DFT results

Crystal, Space group, Case, Functional, Remark, Energy of formation [eV]
GaAlNP, P3m1, "neutral P vacancy (next to 1 Al and 3 Ga), under -1% of biaxial strain in the (0001) plane (on the ordered crystal's own axes), 32-atom cell, from the pure elements", PBE, doubtful: it includes the strain energy of another functional's geometry, 0.44